Computed values

1. a-InGaZnO4 (cooled at 270 K/ps) with interstitial O, at a site where it rests at charge 0 as a peroxide ion, with O bonded to Zn at 2.00 Å, In at 2.09 Å, and O bonded to In at 2.12 Å, Zn at 2.27 Å, Zn at 2.32 Å: DD-PBE0 (remark: a learned potential made the glass; not checked against measurements, and a related check on crystals missed; one site in one model; includes a lasting rearrangement of the glass) (0/2-) transition level below the conduction band 1.52 eV, (0/2-) transition level above the valence band 1.72 eV